Formula & Space group & Case & Functional & Remark & Result \\
\hline
α-MgSO$_4$ & - & at p = 2.5 GPa & HSE06 & - & calculated band gap 8.0 eV \\
FeTaO$_4$ & No. 119 & under biaxial strain of -3.6% in the (001) plane & PBEsol & - & total magnetic moment per atom 0.0 Bohr magnetons per atom \\
V$_3$PtN & No. 221 & - & PBEsol & - & Poisson's ratio (Voigt–Reuss–Hill average) 0.284; longitudinal wave velocity of the polycrystalline aggregate 6.684 km/s; transverse wave speed c$_T$ in a polycrystalline solid 3.668 km/s; Debye temperature from elastic constants 535.2 K \\
BaSrTe$_2$ & No. 166 & - & optB86b-vdW & without LO-TO splitting & top zone-centre optical mode 134 cm⁻¹ \\
HfNbC & No. 160 & - & PET-OMAD-S (machine-learned potential) & - & average volume per atom 15 Å3/atom \\
Sc2AlN & P63/mmc & - & HSE12s & - & average volume per atom 16 Å3/atom \\
HfZr5C & Cm & - & LDA & doubtful: it includes the strain energy of another functional's geometry & mixing enthalpy with respect to P$\bar{3}$1m Hf$_6$C and P$\bar{3}$1m Zr$_6$C 3.060 meV atom⁻¹ \\
InGe2Te3 & P-3m1 & on the lattice of InSn2Te3 & HSE06 & - & density of states within about 0.2 eV of the Fermi energy 0.345 states/eV per atom \\